According to GGA-PBEsol, the hexagonal Zr4ZnGaC2(11-20) surface (space group P-6m2, hexagonal) (6.6-Å-thick slab) has a γ_surf of 1.93 J/m2.
According to GGA-PBEsol, the orthorhombic La2OS2(010) surface (space group Cmc2_1, orthorhombic) (15.3-Å-thick slab) has a γ_surf of 0.84 J/m2.
At the PET-MAD-S 1.6 (machine-learned potential) level, the monoclinic BaScAuSe3(010) surface (space group P2_1/m, monoclinic) (6.1-Å-thick slab) shows a γ_surf of 0.66 J/m2.
At the r2SCAN+rVV10 level, the hexagonal MgNi2In(10-10) surface (space group P6_3/mmc, hexagonal) (7.4-Å-thick slab) shows a γ_surf of 1.97 J/m2.
According to SevenNet-l3i5 (machine-learned potential), the tetragonal LiYF4(101) surface (space group I4_1/a, tetragonal) (9.3-Å-thick slab) (remark: doubtful: the cell's symmetry or starting geometry may have kept it from a lower structure) has a γ_surf of 0.92 J/m2.
At the MACE-MPA-0 (machine-learned potential) level, the tetragonal BaZnAlSi2(100) surface (space group I-4m2, tetragonal) (4.4-Å-thick slab) shows a γ_surf of 0.67 J/m2.
At the GGA-PBEsol level, the monoclinic NaNiO2(110) surface (space group P2_1/c, monoclinic) (11.7-Å-thick slab) shows a γ_surf of 1.18 J/m2.
According to PET-OMAD-S (machine-learned potential), the (100) surface of SrScP (space group P4/nmm) (16.6 Å film) has a γ_surf of 0.74 J/m2.
According to MS-PBEl, the tetragonal MgSO4(100) surface (space group I-4, tetragonal) (5.2-Å-thick slab) (remark: doubtful: it includes the strain energy of another functional's geometry) has a γ_surf of 0.29 J/m2.
At the HSE03 level, the monoclinic La6P5S(010) surface (space group C2/m, monoclinic) (12.6-Å-thick slab) (remark: doubtful: it includes the strain energy of another functional's geometry) shows a γ_surf of 1.40 J/m2.
According to HSE06, the (11-20) surface of BaLaNi2As2 (space group P-3m1) (4.1 Å film) (remark: doubtful: it includes the strain energy of another functional's geometry) has a γ_surf of 0.98 J/m2.
At the r²SCAN level, the monoclinic Y2Pt6Al(001) surface (space group C2/m, monoclinic) (12.0-Å-thick slab) shows a γ_surf of 0.92 J/m2.
According to r²SCAN, the (10-10) surface of ZrNiGa (space group P-62m) (17.7 Å film) has a γ_surf of 2.27 J/m2.
According to r2SCAN+D3(BJ)+SOC, the (110) surface of Zr2Ta2Rh (space group I4/mmm) (9.4 Å film) has a γ_surf of 2.46 J/m2.
According to GGA-PBEsol, the tetragonal MgHf2Ni2(100) surface (space group P4/mbm, tetragonal) (7.2-Å-thick slab) has a γ_surf of 2.09 J/m2.
At the PET-OMAD-S (machine-learned potential) level, the tetragonal Li2SrGeS4(100) surface (space group I-42m, tetragonal) (9.8-Å-thick slab) shows a γ_surf of 0.44 J/m2.
At the r²SCAN level, the (101) surface of Ga2Te5 (space group I4/m) (10.3 Å film) shows a γ_surf of 0.29 J/m2.
At the GGA-PBEsol level, the (110) surface of Sc3Se (space group I-4) (7.8 Å film) shows a γ_surf of 1.17 J/m2.
According to PET-OMat-S (machine-learned potential), the trigonal Fe7Co2(0001) surface (space group P-3m1, trigonal) (7.3-Å-thick slab) has a γ_surf of 2.85 J/m2.
At the HSE06 level, the (001) surface of LaIr4B4 (space group P42/n) (7.9 Å film) (remark: doubtful: it includes the strain energy of another functional's geometry) shows a γ_surf of 2.21 J/m2.
According to HSE06, the (100) surface of CdHg2SeTe2 (space group Imm2) (4.5 Å film) (remark: doubtful: it includes the strain energy of another functional's geometry) has a γ_surf of 0.13 J/m2.
According to r²SCAN, the rhombohedral Pt6Zn8Al(0001) surface (space group R-3, rhombohedral) (10.3-Å-thick slab) has a γ_surf of 1.30 J/m2.
At the GGA-PBEsol level, the rhombohedral Ga2PAs(0001) surface (space group R-3m, rhombohedral) (13.0-Å-thick slab) shows a γ_surf of 1.39 J/m2.
According to PET-OMat-S+D3(BJ) (machine-learned potential), the orthorhombic CsRbPdSe2(100) surface (space group Imm2, orthorhombic) (3.8-Å-thick slab) has a γ_surf of 0.60 J/m2.